Calculated properties

At the r²SCAN level, hexagonal Sc6RuTe2 in P-62m shows a reflectance (450 nm) of 43 %, a reflectance (550 nm) of 39 %, a reflectance (633 nm) of 54 % and a reflectance (650 nm) of 54 %. According to r²SCAN, tetragonal Ni5GaBi in P4/mmm has a resistivity times mean free path along worst axis of 20.0 ×10⁻¹⁶ Ω m². According to r²SCAN, orthorhombic CaYNi2 in Amm2 has a states at the Fermi level per eV per atom of its element (Ca 3d) of 0.24, a states at the Fermi level per eV per atom of its element (Y 4d) of 0.58 and a states at the Fermi level per eV per atom of its element (Ni 3d) of 0.47. At the r²SCAN+rVV10 level, rhombohedral Mg2BrCl3 in R-3m shows an electron density of states mass of 0.36 m_e, an effective density of conduction states at 300 K of 5.5e+18 per cm³, a distance to the next conduction band of 0.59 eV, a hole mass of 1.7 m_e, a hole density of states mass of 3.0 m_e and an effective density of valence states at 300 K of 1.3e+20 per cm³.